Within HSE06-D3//r2SCAN+rVV10, pyridine adsorbed on bare anatase TiO2(101) (molecular adsorbate, areal density 0.86 nm⁻²) is found to have an E_ads (negative for stable adsorption) of -1.43 eV.

Within HSE06-D3//r2SCAN+rVV10, RuO4 adsorbed on Si(100)-(2×1), with one Cl on each dimer atom (coverage 0.85 per nm², intact) (remark: not checked against measurements; at best metastable, as a reacted form is lower in r2SCAN+rVV10; a bond of the surface opens) is found to have an E_ads (negative for stable adsorption) of -2.45 eV.

BuSH adsorbed on TiN(111), with a full layer of O in the places of the next N (molecular adsorbate, areal density 1.08 nm⁻²) was studied in rev-vdW-DF2 (remark: not checked against measurements; an idealized termination), where its E_ads (negative for stable adsorption) equals -0.54 eV.

Sn(NMe2)4 adsorbed on amorphous HfO2 with 6.7 OH per nm² (molecular adsorbate, areal density 0.84 nm⁻²) was studied in r2SCAN+rVV10 (remark: not checked against measurements; one small patch, and a learned potential made the glass; at best metastable, as a reacted form is lower in r2SCAN+rVV10; a bond of the surface opens), where its E_ads (negative for stable adsorption) equals -1.95 eV.

Mo(N(CH3)2)4 adsorbed on Mo(110) precovered with 11.4 O per nm² (slab area 1.75 × 10⁻¹⁴ cm² per cell) was studied in RPBE//rev-vdW-DF2 (remark: the same calculation in rev-vdW-DF2 missed its lab check on clean surfaces; includes a transfer of charge that depends on the cell, and is probably overstated; an adsorbed state may be short-lived; it may split as it lands; the layer has a lower arrangement that the search missed), where its adsorption energy (negative values indicate binding) equals -0.78 eV.

Within RPBE-D3//r2SCAN+rVV10, SF6 adsorbed on the α-cristobalite SiO2 (101) surface (4.9 single silanols nm⁻²) (molecular adsorbate, areal density 0.61 nm⁻²) (remark: the same calculation in r2SCAN+rVV10 missed its lab check) is found to have an E_ads (negative for stable adsorption) of -0.19 eV.

NH3 on an a-Al2O3 surface with an OH density of 7.2 nm⁻² (molecular adsorbate, areal density 0.90 nm⁻²) was studied in rev-vdW-DF2//r2SCAN+rVV10 (remark: not checked against measurements; one small patch, and a learned potential made the glass; the surface is metastable, as it has a lower form), where its E_ads (negative for stable adsorption) equals -1.14 eV.

hexafluoroacetylacetone (enol) adsorbed on bare AlN(10-10) (coverage 1.08 per nm², intact) was studied in rev-vdW-DF2//r2SCAN+rVV10 (remark: not checked against measurements; at best metastable, as a reacted form is lower in r2SCAN+rVV10), where its E_ads (negative for stable adsorption) equals -3.08 eV.

Ru(acac)3 adsorbed on bare Ru(0001) (molecular adsorbate, areal density 0.63 nm⁻²) was studied in rev-vdW-DF2 (remark: the same calculation in r2SCAN+rVV10 missed its lab check; partly dissociated, with a bond stretched by over 18%), where its E_ads (negative for stable adsorption) equals -3.74 eV.

aniline adsorbed on diamond(100)-(2×1), with one H on each dimer atom (coverage 0.99 per nm², intact) was studied in r2SCAN+rVV10 (remark: not checked against measurements), where its E_ads (negative for stable adsorption) equals -0.50 eV.

Within ωB97M-V//r2SCAN+rVV10, XeF2 adsorbed on 4H-SiC(0001) with monolayer OH termination of the top Si atoms (molecular adsorbate, areal density 1.02 nm⁻²) (remark: not checked against measurements; an idealized termination) is found to have an E_ads (negative for stable adsorption) of -0.35 eV.

Within r2SCAN+rVV10//rev-vdW-DF2, MoO2Br(ads) on Si-terminated t-MoSi2(112) (O precoverage = 12.1 nm⁻²) (slab area 1.24 × 10⁻¹⁴ cm² per cell) (remark: the same calculation in rev-vdW-DF2 missed its lab check on clean surfaces; the surface itself rearranges; the layer has a lower arrangement that the search missed; may include a further rebuilding of the surface) is found to have an adsorption energy (negative values indicate binding) of -2.86 eV and a shift in adsorption energy vs. the clean surface (positive if weaker) of 2.43 eV.

Within optB88-vdW//rev-vdW-DF2, HF adsorbed on Ir(211) already carrying 3.7 N adatoms per square nanometre (slab area 1.09 × 10⁻¹⁴ cm² per cell) (remark: the same calculation in rev-vdW-DF2 missed its lab check on clean surfaces) is found to have an adsorption energy (negative values indicate binding) of -0.35 eV and a shift in adsorption energy vs. the clean surface (positive if weaker) of -0.06 eV.